Calculated properties

Formula  Space group  Case  Theory  Remark  Result
ordered Hf0.5Zr0.5O2  Pc  interstitial H adjacent to Ti replacing Hf, polar orthorhombic phase, Hf and Zr in alternate (001) planes, charge 0, spin 1/2, about C1 symmetry, nucleus: Zr with 7 O at 2.04 to 2.26 Å, 3.33 Å from the atom with the most spin  r²SCAN on HSE06 geometries  not checked against measurements  C_Q(⁹¹Zr) 16.3 MHz
the reaction CH3OH* → CH3O* + H* on Rh(211) precovered with 9.4 CO per nm²  -  1.07 nm² cell  harmonic transition-state theory on rev-vdW-DF2  this method missed its lab check on clean surfaces' barriers; the layer rearranges into a higher form than its reference, and a lower one may exist; any barrier to entering the layer is left out  log10 of the probability of reaction per impinging gas molecule at 300 °C, provided the layer does not block it -4.7
SiBCN glass (H atomic fraction 8%, model stoichiometry Si28B24N54C8H10)  -  reaction B-N + CH3OH → B-OCH3 + H-N of one molecule with one B-N bond, for one 1.45 Å bond chosen for a low-energy transition state, attacked B bonded to 3 N, leaving N bonded to 1 H and 2 B at 104° and 118° to that bond  PBE0-D3(BJ) on r²SCAN+rVV10 geometries  the same calculation in r2SCAN+rVV10 missed its lab check on reaction energies; the glass is a bond-switching model; this glass's gap and easiest reactions may be those of defects; the attacked bond doesn't fully break  energy change on reaction, starting from the free gas and the gas-free glass (negative when favoured) -2.35 eV
Ge-substituted diamond (Fd-3m, Ge/(Ge+C) = 0.781%, Ge content 1.4×10²¹ cm⁻³)  -  periodic dopants in charge state q = 0, undoped lattice parameters from r2SCAN, w/o SOC  HSE06 on r²SCAN geometries  this method missed its lab check  calculated Δ(E_C − E_V) on doping for the host-like band edges -0.139 eV
ZrC  Fm-3m  dissolved Ge, rich limits set by the pure elements or spontaneous vacancies, ignoring other compounds  RPBE on r²SCAN geometries  the same calculation in r2SCAN missed its lab check; this route is in doubt  Q (V_Zr mechanism, equilibrium, Zr-rich, from the most stable site) 11.94 eV; equilibrium activation energy Q for diffusion via Zr vacancies in the C-rich limit, measured from its lowest-energy site 9.31 eV
single Sn atom adsorbed on Ru(0001) with a monolayer of H in the fcc hollow sites  -  -  transition-state theory on rev-vdW-DF2 with r²SCAN+rVV10's prefactor  the same calculation in r2SCAN+rVV10 missed its lab check on barriers  hopping rate per path in the easiest direction at 25 °C 130 s⁻¹; hopping rate per path in the easiest direction at 100 °C 16000 s⁻¹; hopping rate per path in the easiest direction at 250 °C 4e+06 s⁻¹; hopping rate per path in the easiest direction at 400 °C 8.5e+07 s⁻¹
β-Si3N4(0001) (NH2: 6.0 nm⁻², NH: 6.0 nm⁻²)  -  those unreacted N-H bonds that were held in place (21 per cell) around the step N-Hf(NH2)(NMe2)2* + NH3 → N-Hf(NH2)2(NMe2)* + HNMe2 (earlier: Hf(NMe2)4 binds at N-H and loses NMe2 as HNMe2, then NH3 replaces the grafted group's NMe2 with NH2, releasing HNMe2), simulation cell of 1.5 nm²  finite-field PBEsol  not checked against measurements; another conformer than in r2SCAN+rVV10; each bond is taken as a local mode  integrated molar absorption coefficient summed over their IR stretching bands (before the step, field normal to the surface) 165 km/mol
reaction Ir(cod)(Cp)* → Ir(cyclo[CCH2CH2CHCHCH2CH2CH])(Cp)* + H* on Ir(211) precovered with 5.5 H per nm²  -  1.82 nm² cell, cod: 1,5-cyclooctadiene  optB88-vdW//rev-vdW-DF2  the same calculation in rev-vdW-DF2 missed its lab check on clean surfaces' barriers; an adsorbate's ring lies on the surface, and has nearly left its metal; the barrier may be far too high, as the path may not begin at the reactant's lowest pose  energy barrier for the surface reaction from the adsorbed initial state 0.58 eV
monoclinic HfO2  -  B replacing Hf, q = +3, off-site relaxation to a geometry resembling B_i + neighboring vacancy  DFT (PBEsol)  -  closest B···O contact distance among O atoms adjacent to B or to its site before relaxation 1.40 angstrom; stretching constant k(B–O) for the nearest O among atoms neighboring B or its starting site 19.0 eV/Å²; B–O distance for the 2nd nearest O atom among the neighbors of B and of its initial site 1.43 angstrom; B–O stretching force constant for the 2nd nearest O atom among the neighbors of B and of its initial site 15.6 eV/Å²; boron–oxygen separation (3rd closest O atom neighbouring B or its initial position) 1.46 angstrom; longitudinal spring constant between boron and its 3rd nearest oxygen atom among the neighbors of its relaxed and initial positions 11.6 eV/Å²
the gas-phase protolysis SiHCl3 + CH3CH2OH → SiCl3OCH2CH3 + H2  -  -  ωB97X-D3(BJ)  -  S(TS) − S(separated reactants) at 298 K and 1 bar on the singlet spin surface -170.8 J/(mol K); ZPE correction to the singlet barrier height measured from the isolated reactants -5.6 kJ/mol
gaseous YCp2(SH)  -  name: bis(cyclopentadienyl)(sulfanyl)yttrium  binary-encounter-Bethe (BEB) theory on Hartree-Fock orbitals with an ωB97M-V threshold  not checked against measurements  total EI cross section (70 eV) 29.5 Å²; total EI cross section (100 eV) 28.4 Å²; total EI cross section (200 eV) 22.2 Å²; total EI cross section (500 eV) 12.9 Å²; total EI cross section (1000 eV) 7.77 Å²
normal C–C bond plus 2 extra H atoms near the interface of SiO2 with the polar faces of 4H-SiC (model 4)  -  interface 1 (SiO2 on the silicon face, (0001), of 4H-SiC), 1.1 Å into the 4H-SiC  HISS  one site in one model; one charge is only metastable; the same calculation in HSE06 missed its lab check  position of the 0/-1 charge transition level relative to the valence-band maximum of 4H-SiC 4.94 eV